Computed values

crystal & symmetry & case & method & surface energy σ [J m-2] \\
\hline
VMoN2 & P-3m1 & (10-10) surface, 4.8 Å film & DFT (PBEsol) & 2.33 \\